DFT results

- regular Si-Si bond with added H and NH2 near the interface of SiO2 on Si(001) (model 2), 1.9 Å from interface 1 on the Si side: HISS (remark: one site in one model; a lower structure may be missing; not checked against measurements) binding energy (positive if bound) relative to a free H atom and a free NH2 radical (charge 0 before and after) 4.73 eV, binding energy (positive if bound) relative to a free H atom and a free NH2 radical (Fermi level at the VBM of Si) 4.73 eV, binding energy (positive if bound) relative to a free H atom and a free NH2 radical (Fermi level at mid-gap of Si) 4.73 eV, binding energy (positive if bound) relative to a free H atom and a free NH2 radical (Fermi level at the CBM of Si) 4.73 eV